Computed values

DFT-r2SCAN predicts that La impurity in RuTi (Pm-3m) (chemical potentials bounded by the elemental phases or spontaneous vacancy formation, competing compounds not considered) (remark: this method missed its lab check; may not be converged with the cell's size; this route is in doubt) has a Ru-rich equilibrium activation enthalpy of diffusion via V_Ru, with its most stable site as the zero of energy of 9.89 eV and a Ti-rich equilibrium activation enthalpy of diffusion via V_Ru, with its most stable site as the zero of energy of 4.80 eV. RPBE + transition-state theory with a kT/h prefactor predicts that near-interface oxygen vacancy in a-HfO2/a-SiO2, structural model 2 (1.0 Å into the amorphous HfO2 from interface 1, total charge 0, reaction: the O vacancy + H2 → 2 H on its cations) (remark: one path at one site in one model; the H2 is bound to the site; not checked against measurements) has a log10(k_rev/s⁻¹) with zero-point energy correction at 125 °C of -2.2 and a log10(k_rev/s⁻¹) with zero-point energy correction at 400 °C of 4.2. DFT-r2SCAN predicts that a Zn atom (bonded to 4 O; 3.89 Å from the defect) at an O vacancy with one H 2.1 Å away (charge -1; as H on metal; the missing O was bonded to 1 In, 1 Ga and 1 Zn; the metals nearest to the vacant site are Zn at 1.5 Å, Ga at 1.6 Å, In at 2.4 Å, Ga at 3.1 Å and Zn at 3.3 Å) in amorphous InGaZnO_x (In/Ga/Zn molar ratio 1/3/2) (remark: not checked against measurements; a learned potential made the glass; the structure isn't a minimum in HSE06; metals trap two of the electrons, and in HSE06 such forms are almost never as stable as charge +1; without the cell's charged background, about 0.2 eV higher per unit of positive charge; with the core hole its sign may differ) has an initial-state Zn 1s core-level shift (CLS) from the mean Zn binding energy in the defect-free film of 0.14 eV and an initial-state ΔBE(Zn 1s) vs. the same atom without the defect of -0.09 eV. rev-vdW-DF2 gives an ordered monolayer of the thiol C6H6S (R-SH → RS* + ½ H2, R = phenyl) on bare ZrN(100) (3.18 molecules per nm², 1 per cell) (remark: this kind of calculation missed its lab check; such tilts were far too large) a cant angle of the chains from the surface normal of 63 deg. DFT-r2SCAN gives Sb diffusing by the vacancy mechanism in nickel monosilicide (Pnma) (substitutional on the Si site, paired with a Si vacancy, b < a < c setting) a Bader charge of Sb in the lowest-energy configuration of 0.37 e, a m_Sb, lowest-energy state of 0 μB, a relaxation volume in the lowest-energy state of 4.5 Å3, a shortest Sb-Ni distance in the lowest-energy state of 2.39 Å and a shortest Sb-Si distance in the lowest-energy state of 2.71 Å. DFT-PBEsol predicts that the band of the O-H stretch of weakly hydrogen-bonded OH bonded to Si (the higher in wavenumber of 2 such; 2 modes per cell) at the reacting site before the step O-HfCl3* + glycol → O-HfCl2(OCH2CH2OH)* + HCl (earlier: HfCl4 binds at O-H and loses Cl as HCl) on α-cristobalite SiO2(101) with 4.9 single silanols per nm² (1.6 nm² cell) (remark: not checked against measurements) has a surface-normal component of the infrared intensity per cell of 140 km/mol. DFT-HSE06 gives Y substituting for Ti (YTi) in anatase titanium(IV) oxide (I41/amd) (net spin moment: 1 μB for charge 0, 0 μB for charge -1) (remark: the same atoms are lower as another defect; the host also self-traps holes; from an extrapolated curve; such barriers missed their lab check, and real ones can be far lower) a classical thermal barrier for hole capture from the 1D configuration-coordinate model, starting charge state -1 of 0.03 eV and a hole capture barrier from Marcus theory (initial charge state -1) of 0.04 eV. PBEsol ΔSCF on r2SCAN+rVV10 geometries predicts that a surface Y atom (bonded to 5 O, and to F of the adsorbate; 0.9 Å below the adsorbate-free surface's top heavy atom; one of 2 alike) beside reacted MoF6 (split into F5Mo (on O and Y) and F (on Y)) on bare bixbyite Y2O3(111) (coverage 0.52 per nm²) (remark: its lab check passed, but had no case like this; other products may be lower; less sure for a transition metal in a compound) has an Y 3d5/2 relative binding energy (substrate line set to zero) of 0.34 eV. DFT-HSE06 predicts that Cr on Si's site in Si2N2O (Cmc21) (charge +1, spin 1/2, about C1 symmetry, nucleus: Si with 1 O at 1.61 Å and 3 N at 1.71 to 1.77 Å, 3.02 Å from the atom with the most spin) (remark: the isotropic part lacks core polarization) has a weakest principal silicon-29 hyperfine coupling of -24.6 MHz, a middle principal silicon-29 HFC value by magnitude of -24.8 MHz and a largest-magnitude principal value of the ²⁹Si hyperfine tensor of -31.3 MHz. PBEsol ΔSCF on r2SCAN+rVV10 geometries predicts that a C atom (bonded to 2 H and 2 C) of intact adsorbed CpH on (111) surface of iridium with 25% of its fcc hollows occupied by oxygen in a 2×2 superstructure (adsorbed at a surface density of 0.98 × 10¹⁴ per cm²) (remark: not checked against measurements; a bond of the surface opens) has a core-level C 1s binding-energy shift (relative to C bonded to 2 H and 2 C in gaseous CpH, after adding the adsorbate-free surface's work function) of -1.08 eV. rev-vdW-DF2//r2SCAN+rVV10 predicts that the reaction Cl* + SiH3* → SiH3Cl (ligand's removal by a reducing agent's fragment; following SiH3Cl → SiH3* + Cl*; the grafted Si is bonded to one Al of the surface) on bare Al(111) facet (A = 1.10 nm² per surface cell) (remark: not checked against measurements; its electronic state is in doubt) has an Ea of 1.11 eV and a ΔE‡_rev (adsorbed products) of 0.63 eV. r2SCAN molecular dynamics predicts that the recoil ejection of Mo from the surface of clean Mo(110) + 4.8 S/nm² (out-of-plane outward kick to Mo, recoil energy 7.765 eV, surface bonds 10 Mo-Mo and 1 Mo-S, 1.83 Å below the highest atom, 0.84 nm² cell, T 0 K, one MD run) has a pull-back force on Mo at 14.6 fs of 2.94 eV/Å, a pull-back force on Mo at 27.32 fs of 1.99 eV/Å, a pull-back force on Mo at 44.01 fs of 1.97 eV/Å, a pull-back force on Mo at 62.56 fs of 1.82 eV/Å, a pull-back force on Mo at 80.07 fs of 1.57 eV/Å and a pull-back force on Mo at 104.26 fs of 1.40 eV/Å. RPBE on rescaled r2SCAN geometries predicts that cleavage fracture on a (111) plane decorated with Bi_Cu substitutional defects in copper (Fm-3m) (Bi areal density 9.04 nm⁻², i.e. 1 per 2 in-plane primitive cells, uncharged cell, interlayer spacing 2.06 Å at the cut) (remark: not checked against measurements; the guests by themselves already part the crystal) has a change in rigid work of separation per Bi atom relative to the pure crystal of -1.20 eV, a σ_max of the rigid traction–separation curve (estimated at the r²SCAN peak position) of 4.86 GPa and a relative change in maximum cleavage stress with respect to the pristine crystal, estimated at the separation where the r²SCAN traction peaks of -71.9 %. r2SCAN+rVV10 predicts that a lone F atom on free-standing monolayer h-BN with a hexagonal hole made by removing the six atoms of one ring (at the penetration transition state) (remark: the top is no saddle, but the path's highest minimum) has a calculated Γ-point band gap (66-atom sheet supercell) of 0.31 eV. r2SCAN on HSE06 geometries predicts that Os on Si's site in 4H-SiC (P63mc) (4H polytype, charge +1, spin 1/2, on the quasi-cubic site of Si, about Cs symmetry) has a net spin magnetization summed over all C sites of 0.23 electrons, a net spin magnetization summed over all Os sites of 0.61 electrons and a net spin magnetization summed over all Si sites of 0.17 electrons. ωB97M-V/SMD//B3LYP-D4 with no outer waters predicts that [Hf(HPO4)2(OH)(H2O)2]- in aqueous media (pentagonal bipyramidal, singlet, ligand bound by 4 phosphoryl O, protonated at phosphoryl O ×2; ligand, in any protonation state: phosphate) has an IAO-derived charge on the hafnium atom of 1.68 e, an avg. IAO charge on a bound HPO4 ligand of -1.32 e, a mean IAO partial charge on the H₂O ligands of 0.20 e, a hydroxide ligand IAO charge of -0.44 e and a most positive H atomic charge (IAO) of 0.443 e. DFT-HSE06 predicts that an unbroken Si-O bond near the HfO2-on-Si(001) interface (0.4 Å into the Si from interface 1, the upper (001) face of Si against HfO2, total charge 0, reaction: among the atoms of Si-O + HF, a step that breaks Si-O, Hf-O, O-Hf, O-H, Hf-F, Hf-O, O-Hf, Hf-O and Hf-F and forms Si-F, O-H, O-Hf, O-Hf, Hf-O, Hf-O and O-Hf) (remark: one path at one site in one model; may include a change elsewhere in the stack; not checked against measurements) has an EIS relative to neutral site + HF(g) of -0.69 eV and a FS energy referenced to the separated reactants, neutral site and gas-phase HF of 1.62 eV. DFT-HSE06 gives a Zn vacancy paired with W substituting for In (VZn–WIn) in indium gallium zinc oxide (P2/m) (Ga and Zn ordered in rows, charge 0, spin 1/2, on the In site with 6 O at a mean 2.19 Å, about C1 symmetry, nucleus: In with 6 O at 2.14 to 2.24 Å, 3.34 Å from the atom with the most spin) (remark: sensitive to the k-mesh; the isotropic part lacks core polarization) a principal ¹¹⁵In hyperfine coupling constant of smallest magnitude of 268 MHz, an intermediate-magnitude principal value of the ¹¹⁵In hyperfine tensor of 268 MHz and an A(¹¹⁵In) principal value (largest in magnitude) of 280 MHz. DFT-r2SCAN gives an O atom (neighbours Ga at 1.83 Å (which has 4 O), Zn at 1.92 Å (4 O), Zn at 1.92 Å (4 O); 3.45 Å from the defect) at an O vacancy (charge +2; the missing O was bonded to 4 Zn; nearest metals Zn at 2.2 Å, Zn at 2.5 Å, Zn at 2.6 Å, Ga at 3.3 Å and Ga at 3.6 Å) in amorphous InGaZnO_x (In/Ga/Zn molar ratio 1/1/2) (remark: not checked against measurements; a learned potential made the glass; without the cell's charged background, about 0.2 eV higher per unit of positive charge; with the core hole its sign may differ) an initial-state O 1s core-level shift (CLS) from the mean O binding energy in the defect-free film of -0.03 eV and an initial-state ΔBE(O 1s) vs. the same atom without the defect of -0.72 eV. r2SCAN molecular dynamics predicts that one impact of a neutral 50 eV Ar atom on Br-passivated 2×1 Si(100) surface with each dimer atom capped by a single Br (0° incidence, line of flight 0.93 Å from Br located 2.1 Å above the top and 0.70 Å from Si located at the top, surface temperature 0 K, depths relative to the host's highest atom, below positive) (remark: one trajectory, not a mean) has a projectile dNN (t = 24.2 fs) of 1.69 Å, a projectile dNN (t = 30.1 fs) of 2.42 Å, a projectile dNN (t = 47.4 fs) of 2.05 Å, a projectile dNN (t = 105.5 fs) of 2.44 Å, a projectile dNN (t = 183.4 fs) of 2.89 Å and a projectile dNN (t = 255.1 fs) of 4.04 Å. r2SCAN+rVV10 predicts that scandium- and hydrogen-doped tetragonal Hf0.5Zr0.5O2 (space group P42/nmc) with Sc on 6.25% of the cation sites and H on 3.12% of the anion sites (relaxed lattice parameters and positions (zero stress), one Hf15Zr15Sc2O62H2 SQS, no configurational averaging) (remark: this method missed its lab check) has a total energy relative to the ferroelectric orthorhombic phase (Pca21) of 49.2 meV per formula unit. ωB97M-V/SMD//B3LYP-D4 predicts that HF/HCl cleavage of the Si-O bond in Si(OH)F2-OH in water (associative reaction path, 1 M etchant as a preformed complex, 3 added explicit waters) (remark: this method missed its lab check) has a ΔG of the reactant complex vs. separated reactants (25 °C) of 16.2 kJ mol⁻¹, an activation free energy ΔG‡ from the isolated reactants to TS1 at 25 °C (H transfer with formation of the Si-F bond) of 39.7 kJ mol⁻¹, a relative free energy ΔG of the adduct IM1 at 25 °C (separated reactants taken as zero) of 13.8 kJ mol⁻¹, a ΔG(separated reactants → TS2) at 25 °C (H transfer) of 27.4 kJ mol⁻¹, a ΔG of the second intermediate vs. separated reactants (adduct, 25 °C) of 4.8 kJ mol⁻¹ and a ΔG(separated reactants → Si-O cleavage TS3) at 25 °C of 18.9 kJ mol⁻¹. rev-vdW-DF2//r2SCAN+rVV10 gives the reaction 1/2 S2(g) → S(surface) on S/Ru(10-10) with 4.4 S atoms nm⁻² adsorbed on the originally clean surface (surface area of 0.92 nm² per cell) (remark: r2SCAN+rVV10 missed its lab check; r2SCAN+rVV10's magnetism here may be an artefact) an integral reaction energy at this coverage, averaged from zero coverage of -3.58 eV and an interval-averaged reaction energy (coverage from 2.2/nm² to the current coverage) of -3.57 eV. DFT-HSE06 gives K substituting for Al (KAl) in AlAs8Ga7 (F-43m) (atomically ordered alloy) (remark: not converged with the cell's size; spin-orbit coupling matters here, and is left out; a charge may not be stable) an E(-/0) - E_VBM of 0.71 eV and an E_CBM - E(-/0) of 0.77 eV. LAK with a full core hole on r2SCAN geometries gives an O atom (neighbours Zn at 1.95 Å (which has 4 O), Zn at 1.95 Å (4 O), Zn at 1.96 Å (4 O), Zn at 2.05 Å (4 O)) in amorphous gallium-zinc oxide (1:5 Ga:Zn) (undefected host, quenched structure no. 4, broadening width 1 eV, energies corrected to reproduce the experimental peak in ZnO) (remark: not checked against measurements; a learned potential made the glass) an O K-edge XANES peak height (absolute cross section, peak 1 of 2) of 1.12 Mb and a σ_peak (O K-edge, 2nd of 2 peaks) of 1.06 Mb. rev-vdW-DF2 predicts that Zr(C2H5)Cl3* + H* → ZrCl3* + C2H6* on Al-terminated D0₂₃-ZrAl3(110) (remark: the saddle is only one stage's, and another may be higher; DFT didn't follow the whole path) has a transition-state Zr–C bond length for the bond being broken of 2.43 Å, a TS C···H distance (bond formation) of 1.50 Å, an imaginary frequency of the transition state (magnitude, rigid slab) of 923 1/cm, a Q_ads^TS (Bader, net) of -1.39 e and a ΔZPE‡ (forward) of 0.00 eV. r2SCAN ΔSCF on r2SCAN+rVV10 geometries gives a Cl atom (in Cl3Si; bonded to Si; one of 3 alike) of the adsorbed product of the step SiCl4 → SiCl3* + Cl* on bare (111)-oriented platinum surface (adsorbed at a surface density of 0.94 × 10¹⁴ per cm²) (remark: not checked against measurements; the program warned about the relaxation's electronic state; the product may have lower forms) a Cl 2p3/2 binding energy shift relative to Cl bonded to Si in gas-phase SiCl4 (work function of the adsorbate-free surface added) of -2.25 eV, a Cl 2p3/2 BE shift, initial-state part (adsorbate-free surface WF added, reference: Cl bonded to Si in gas-phase SiCl4) of 0.04 eV and an electronic relaxation part of the work-function-corrected chlorine 2p3/2 XPS shift vs. Cl attached to Si in SiCl4 vapour (Φ of the adsorbate-free surface added) of -2.29 eV. PBEsol ΔSCF on r2SCAN+rVV10 geometries gives a surface Zr atom (bonded to 6 O and H; 0.9 Å below the adsorbate-free surface's top heavy atom) beside intact adsorbed SiH3(NiPr2) on pristine (-111) facet of m-ZrO2 (adsorbed at a surface density of 0.75 × 10¹⁴ per cm²) (remark: its lab check passed, but had no case like this; less sure for a transition metal in a compound) a Zr 3d5/2 relative binding energy (substrate line set to zero) of -0.40 eV. r2SCAN ΔSCF predicts that an In atom (neighbours O at 2.12, 2.12, 2.16, 2.17, 2.18 and 2.26 Å; nearest metal In at 3.10 Å) in amorphous indium-zinc oxide (2:1 In:Zn) (non-defective cell, melt-quench realization 4) (remark: not checked against measurements; a learned potential made the glass) has an In 3d BE shift vs. mean In BE of the defect-free film of -0.32 eV. r2SCAN+rVV10 with HSE06 band edges predicts that a Fe interstitial (Fe_i) in cristobalite-like germanium(IV) selenide (I-42d) (chemical potentials referenced to the elemental phases) (remark: a lower state may be missing; not checked against measurements) has a defect formation energy at mid-gap of 0.68 eV and a favored charge state for the Fermi level at the gap center of 1 e. ωB97X-D3(BJ) predicts that the transition state of the gas-phase protolysis MoH2Cp2 + CH3CH2OH → MoH(CH3CH2O)Cp2 + H2 (via the spin-singlet route) has a magnitude of the imaginary wavenumber of 1375 1/cm, a r_Mo–H (extra reactant–reactant bond) of 2.42 Å, an order of the additional molybdenum-hydrogen bond between the two reacting species from Mayer analysis of 0.14 and a sum of Hirshfeld atomic charges Σq over the fragment from reactant 1 of 0.30 e. rev-vdW-DF2 gives interstitial N in the subsurface region of the Si-terminated C49 TiSi2(021) surface (axes a < c < b, the most weakly bound atom of an adsorbed layer of 4.9 N atoms/nm² (4 per cell), with the others left on the surface, most stable site 2.37 to 4.73 Å deep) (remark: the real surface would probably be partly covered by its own adatoms) a maximum host-atom displacement induced by all N atoms in the cell of 0.41 Å and a substrate deformation energy per supercell caused by all its N atoms of 1.73 eV.